DFT results

Task: estimate the PBEsol result for GeSi₅ in P2/c, no. 13 ((001) biaxial strain, ε = +1%) (remark: doubtful: the gap is so narrow that the bands may be inverted).
Answer: CBM effective mass 0.28 m0

Q: What does PBEsol give for ZnAlGaSe2Te2 in C2 (remark: doubtful)?
A: The CBM effective mass is 0.17 m0.

Task: estimate the r2SCAN+D4+SOC result for C₁₄H₉I in Pnma, no. 62 (external pressure of 3 GPa) (remark: doubtful).
Answer: CBM effective mass 0.99 m0

Task: estimate the rVV10 result for C₂₄F₁₆N₂ in P2₁/c, no. 14.
Answer: CBM effective mass 6.79 m0

Q: What does SCAN+rVV10 give for Bi₂TaSbO₈ in P2/c, no. 13?
A: The CBM effective mass is 1.02 m0.

Task: estimate the PBEsol result for orthorhombic KAlO₂ ((001)-plane biaxial strain: +1.6%, cell clamped out of plane).
Answer: CBM effective mass 0.42 m0

Task: estimate the r2SCAN result for Sc₃InAlN₅ in R3m, no. 160.
Answer: CBM effective mass 0.50 m0

Task: estimate the r2SCAN result for CdZn₅SSe₅ in P3m1, no. 156 (-2.4% uniaxial strain parallel to [11-20]).
Answer: CBM effective mass 0.13 m0

Q: What does r2SCAN give for K₂BaCd₂Te₄ in C2/m, no. 12?
A: The CBM effective mass is 0.27 m0.

Task: estimate the LMBJ result for montroydite (HgO) in Pnma (-1.6% biaxial strain in the (010) plane).
Answer: CBM effective mass 1.41 m0

Task: estimate the PBEsol result for K₂NaP in P6₃/mmc, no. 194.
Answer: CBM effective mass 0.13 m0

Q: What does LAK give for BaYLiTe₃ in P2₁/m, no. 11?
A: The CBM effective mass is 0.43 m0.

Q: What does PBEsol+D3(BJ) give for α-CF₄?
A: The CBM effective mass is 1.23 m0.

Task: estimate the HSE06+D3 result for C₉H₁₁ClN₂O in P-1, no. 2 (external pressure of 2 GPa) (remark: doubtful).
Answer: CBM effective mass 4.63 m0

Task: estimate the PBEsol result for Pb₂KCuS₂F₂ in P-4m2, no. 115 (in the Pb₂AgCuS₂F₂ lattice).
Answer: CBM effective mass 0.34 m0

Task: estimate the GLLB-SC result for Hf2N2Se in Immm (remark: doubtful).
Answer: CBM effective mass 0.52 m0